DFT results

When the reaction O-[C3H9Si]* + Hf(NO3)4 → O-Hf(NO3)3* + [C3H9Si]NO3 at a full inhibitor layer of (dimethylamino)trimethylsilane (bound by SiMe3(NMe2) + H* → SiC3H9* + C2H7N; 2.5 per nm²), less one molecule per cell, on amorphous HfO2 with 6.7 OH per nm² (1.19 nm² cell, gas at 10 Pa) is calculated with transition-state theory on rev-vdW-DF2//r2SCAN+rVV10 (remark: not checked against measurements; one patch of a glass that a learned potential made; with estimated vibrations), the log10(r_net / s⁻¹) per site at 150 °C, competing reactions neglected is -9.5, the log10(r_net / s⁻¹) per site at 250 °C, competing reactions neglected is -7.4 and the log10(r_net / s⁻¹) per site at 350 °C, competing reactions neglected is -6.9.
When the reaction Ru(tmm)(CO)3 → Ru(CO)3* + tmm* (Ru(tmm)(CO)3 = tricarbonyl(trimethylenemethane)ruthenium) at a full inhibitor layer of isopropanol (bound by iPrOH → C3H7O* + ½ H2; 3.4 per nm²), less one molecule per cell, on clean copper (111) surface (1.48 nm² slab cell, gas phase at 10 Pa) is calculated with transition-state theory on rev-vdW-DF2//r2SCAN+rVV10 (remark: not checked against measurements; from a constrained structure, not a true saddle; the inhibitors move aside, over an unknown barrier; the product can fall back, so it assumes a further step that takes 1 s; the top may be a constrained point on the way into the layer; with estimated vibrations), the log10(r_net / s⁻¹) per site at 150 °C, competing reactions neglected is -12.1, the log10(r_net / s⁻¹) per site at 250 °C, competing reactions neglected is -12.3 and the log10(r_net / s⁻¹) per site at 350 °C, competing reactions neglected is -12.4.
We ran transition-state theory on r2SCAN+rVV10 on the reaction MoCp2H2 → MoH(C5H5)2* + H* (MoCp2H2 = bis(cyclopentadienyl)dihydridomolybdenum) at a full inhibitor layer of butanethiol (bound by BuSH → C4H9S* + ½ H2; 6.1 per nm²) on clean tungsten (110) surface (1.48 nm² slab cell, gas phase at 10 Pa) (remark: not checked against measurements; from a constrained structure, not a true saddle; other bonds change too; the final products' energy is unknown; the inhibitors move aside, over an unknown barrier; with estimated vibrations) and found that its log10(r_net / s⁻¹) per site at 150 °C, competing reactions neglected is -81.0, its log10(r_net / s⁻¹) per site at 250 °C, competing reactions neglected is -65.7 and its log10(r_net / s⁻¹) per site at 350 °C, competing reactions neglected is -55.3.
When the reaction O-H* + Si(OH)(OtBu)3 → O-Si(OH)(OtBu)2* + tBuOH (Si(OH)(OtBu)3 = tris(tert-butoxy)(hydroxy)silane) at a full inhibitor layer of (dimethylamino)trimethylsilane (bound by SiMe3(NMe2) + H* → SiC3H9* + C2H7N; 0.7 per nm²) on methyl-terminated amorphous SiO2 with residual OH (2.8 Si-CH3 and 1.4 OH per nm²), a model of SiOCH (1.45 nm² slab cell, gas phase at 10 Pa) is calculated with transition-state theory on HSE06-D3(BJ)//r2SCAN+rVV10 (remark: not checked against measurements; one patch of a glass that a learned potential made; the slab may have a lower form; with estimated vibrations), the log10(r_net / s⁻¹) per site at 150 °C, competing reactions neglected is -17.5, the log10(r_net / s⁻¹) per site at 250 °C, competing reactions neglected is -15.0 and the log10(r_net / s⁻¹) per site at 350 °C, competing reactions neglected is -13.3.
We ran transition-state theory on rev-vdW-DF2//r2SCAN+rVV10 on the reaction 2 PC6H6O3* → PC6H6O2* + PC6H5O3* + HO* at a full inhibitor layer of phenylphosphonic acid (bound by PhPO3H2 → PC6H6O3* + ½ H2; 4.5 per nm²) on bare TiN(100) (1.78 nm² cell) (remark: r2SCAN+rVV10 missed its lab check on layers' densities and losses; a higher saddle may lie on the way; faster ways of decomposing weren't searched; other bonds change too; the product can fall back, so it assumes a further step that takes 1 s; the products may lie far above their lowest places; with estimated vibrations) and found that its log10(r_net / s⁻¹) per site at 150 °C, competing reactions neglected is -14.9, its log10(r_net / s⁻¹) per site at 250 °C, competing reactions neglected is -11.9, its log10(r_net / s⁻¹) per site at 350 °C, competing reactions neglected is -9.9 and its log10(r_net / s⁻¹) per site at 450 °C, competing reactions neglected is -8.4.
When the reaction Ru(EtCp)2 → C14H17Ru* + H* (by C-H scission; Ru(EtCp)2 = bis(ethylcyclopentadienyl)ruthenium) at a full inhibitor layer of butyltrihydroxysilane (bound by Si(nBu)(OH)3 → SiC4H11O3* + ½ H2; 5.1 per nm²) on bare Ru(0001) (1.57 nm² cell, gas at 10 Pa) is calculated with transition-state theory on optB88-vdW//r2SCAN+rVV10 (remark: not checked against measurements; from a constrained structure, not a true saddle; the final products' energy is unknown; with estimated vibrations), the log10(r_net / s⁻¹) per site at 150 °C, competing reactions neglected is -51.2, the log10(r_net / s⁻¹) per site at 250 °C, competing reactions neglected is -41.8 and the log10(r_net / s⁻¹) per site at 350 °C, competing reactions neglected is -35.3.